First-principles data

[HSE06 on r²SCAN geometries] a-InGaZnO4 cooled at a rate of 270 × 10¹² K/s, O atom (bonded to 2 In and 1 Ga; 2.49 Å from the defect) at an O vacancy (charge +2; the missing O was bonded to 2 In and 2 Zn; nearest metals In at 2.2 Å, In at 2.4 Å, Zn at 2.7 Å, Zn at 2.9 Å and Zn at 3.1 Å) (remark: such values missed their lab check; a learned potential made the glass): quadrupole coupling C_Q of ¹⁷O = 4.71 MHz